Calculated properties

hybrid DFT (HSE06) gives ordered Ba0.5Sr0.5I1.5Cl0.5 (space group R3m, #160) a mh* (harmonic average over directions) of 0.965 mₑ and a max. Γ phonon freq. (computed cell) of 132.0 cm⁻¹.
hybrid DFT (HSE06) gives Sr3PbO4 (space group Amm2) a calculated bandgap energy of 2.67 eV.
MACE-MPA-0+D3(BJ) (machine-learned potential) predicts that Ca4Bi6O13 (space group Amm2, #38) (at 10 GPa) (remark: without LO-TO splitting) has a top zone-centre optical mode of 730 cm⁻¹.
r2SCAN+D4 predicts that KAgCdSeS (space group P-1, #2) has an effective mass of electrons of 0.38 mₑ.
RS-DDH gives KNaYScTe4 (space group P2/m, #10) a calculated bandgap energy of 1.81 eV.
TASK predicts that scheelite-type YVO4 (space group I41/a) (+2% uniaxial strain along [001], other dimensions held) has a calculated direct gap Eg,dir of 3.540 eV. In experiments on unstrained YVO4 (I41/amd), the optical gap is 4.0 eV (absorption edge, approximate).
r2SCAN+rVV10 predicts that K2TeBr3Cl3 (space group Cm, #8) has a V/N of 30.7 Å3/atom.
MACE-MPA-0 (machine-learned potential) gives AgCuMgSnTe4 (space group I-4, #82) (+1% uniaxial strain along [001]) a V/N of 32.7 Å3/atom.
DFT (r2SCAN) predicts that Rb2PdTeSe (space group Imm2, #44) has a V/N of 32.6 Å3/atom.
PET-MAD-S 1.6 (machine-learned potential) gives ordered Na0.5Li0.5TaS2 (space group P-3m1, #164) a K0 of 82 GPa.
DFT (PBEsol) predicts that Sc2AsO2 (space group I4/mmm, #139) has a softest optical mode frequency at q = 0 (negative if unstable) of 59.96 cm⁻¹.
MACE-MPA-0 (machine-learned potential) predicts that MgGa2HfO6 (space group R3, #146) (+1.2% uniaxial strain along [11-20]) has a V/N of 10.9 Å3/atom.
r2SCAN+SOC predicts that RbKS5 (space group Cm, #8) (at 4.5 GPa) has a V/N of 24.1 Å3/atom.
DFT (PBEsol) gives FeAu3 (space group I4/mmm, #139) a heat of formation of 0.14 eV per atom.
GFN1-xTB (tight binding) predicts that Al3PAs2 (space group P3m1, #156) (+2% uniaxial strain along [1-100]) has a V/N of 21.7 Å3/atom.
GFN1-xTB (tight binding) gives moissanite-6H (carborundum) a calculated direct gap Eg,dir of 2.961 eV. Measurements on SiC (cubic, F-43m) find a smallest direct gap of 6.0 eV (300 K).
rev-vdW-DF2 gives S (space group C2/m) a calculated direct gap Eg,dir of 1.077 eV.
PET-MAD-S 1.6+D3(BJ) (machine-learned potential) predicts that Li2CaMgCl6 (space group R3, #146) has a heat of formation of -2.35 eV per atom.
DFT (PBEsol) predicts that Ga3NAs2 (space group Pmm2) has a V/N of 18.3 Å3/atom.
DFT (r2SCAN) gives YIn2ScO6 (space group P1, #1) a K0 of 163 GPa.
DFT (PBEsol) predicts that TaTi5C6 (space group P-3m1, #164) has a heat of formation of -0.91 eV per atom.
DFT (r2SCAN) gives ordered Mg0.25Cd0.75S (space group P3m1, #156) (+3% uniaxial strain along [0001], other dimensions held) (remark: without LO-TO splitting) a top zone-centre optical mode of 347 cm⁻¹.
DFT-LDA gives W2Ge3 (space group I4/mmm) a V/N of 14.7 Å3/atom.
DFT (PBEsol) gives CsZnI3 (space group Cmc2_1, #36) (at 1.5 GPa) (remark: without LO-TO splitting) a top zone-centre optical mode of 203 cm⁻¹.
SOGGA predicts that Cd4BeSeTe4 (space group I-4m2, #119) has a heat of formation of -0.32 eV per atom.
BEEF-vdW gives ordered Nb2In0.5Ga0.5C (space group P-6m2, #187) a heat of formation of -0.50 eV per atom.
SevenNet-0 (machine-learned potential) gives NiRhCo8 (space group P4/m, #83) a K0 of 191 GPa.
hybrid DFT (HSE06) predicts that V3Ni2 (space group I4/mmm, #139) (+2% uniaxial strain along [001], other dimensions held) has a N(E) within ~0.2 eV of EF of 0.654 states/eV per atom.
MACE-MPA-0 (machine-learned potential) predicts that AgCdBi (space group C2/m) (on the lattice of AgZnBi) (remark: without LO-TO splitting) has a top zone-centre optical mode of 164 cm⁻¹.
PET-OMat-S (machine-learned potential) predicts that Ta4GaZnC2 (space group P-6m2, #187) has a K0 of 171 GPa.
DFT-LDA gives TlP (space group I4/m) (at 1 GPa) a N(E) within ~0.2 eV of EF of 0.323 states/eV per atom.
MACE-MPA-0+D3(BJ) (machine-learned potential) gives Cu2ZnIn2Se5 (space group Cm, #8) a softest optical mode frequency at q = 0 (negative if unstable) of 36.62 cm⁻¹.